{"formula": "(10-10)-oriented 180° domain wall in CuBr with the wurtzite structure", "case": "the zigzag inversion boundary IDB*, at +3% biaxial strain across the polar axis", "xc": "r2SCAN+rVV10", "remark": "this method missed its lab check", "dilatation normal to the domain wall [pm]": -5}
{"formula": "(21-30)-oriented 180° domain wall in CuI with the wurtzite structure", "case": "an IDB* with a kink every 2½ cells, whose step moves those kinks", "xc": "r2SCAN+rVV10", "remark": "this method missed its lab check", "dilatation normal to the domain wall [pm]": -13}
{"formula": "(21-30)-oriented 180° domain wall in ZnS with the wurtzite structure", "case": "an IDB* with a kink every 2½ cells, whose step moves those kinks, at -2% biaxial strain across the polar axis", "xc": "r2SCAN+rVV10", "remark": "this method missed its lab check", "dilatation normal to the domain wall [pm]": 9}
{"formula": "the 180° domain wall on (11-20) in wurtzite AlN", "case": "the armchair inversion boundary, at +3% biaxial strain across the polar axis", "xc": "r2SCAN+rVV10", "remark": "this method missed its lab check", "dilatation normal to the domain wall [pm]": 4}
{"formula": "(10-10)-oriented 180° domain wall in MgTe with the wurtzite structure", "case": "the zigzag inversion boundary IDB*, at +3% biaxial strain across the polar axis", "xc": "r2SCAN+rVV10", "remark": "this method missed its lab check", "dilatation normal to the domain wall [pm]": 7}
{"formula": "(31-40)-oriented 180° domain wall in GaN with the wurtzite structure", "case": "an IDB* with a kink every 3½ cells, whose step moves those kinks, at -4% biaxial strain across the polar axis", "xc": "r2SCAN+rVV10", "remark": "this method missed its lab check", "dilatation normal to the domain wall [pm]": 5}
{"formula": "(11-20)-oriented 180° domain wall in CdSe with the wurtzite structure", "case": "the armchair inversion boundary", "xc": "r2SCAN+rVV10", "remark": "this method missed its lab check", "dilatation normal to the domain wall [pm]": 13}
{"formula": "(21-30)-oriented 180° domain wall in ZnO with the wurtzite structure", "case": "an IDB* with a kink every 2½ cells, whose step moves those kinks, at +4% biaxial strain across the polar axis", "xc": "r2SCAN+rVV10", "remark": "this method missed its lab check", "dilatation normal to the domain wall [pm]": 5}
{"formula": "the 180° domain wall on (10-10) in wurtzite BeO", "case": "the zigzag inversion boundary IDB*, at +2% biaxial strain across the polar axis", "xc": "r2SCAN+rVV10", "remark": "this method missed its lab check", "dilatation normal to the domain wall [pm]": 3}